Computed values

Nb diffusion along the (10-12)[1-210] symmetric tilt grain boundary in hcp Ru by DFT-r2SCAN (remark: this method missed its lab check) => vacancy-mediated migration barrier of substitutional Nb on Ru sites along [1-210], as an Nb–vacancy pair 2.42 eV, vacancy-mediated migration barrier of substitutional Nb on Ru sites along [10-1-1], as an Nb–vacancy pair 3.05 eV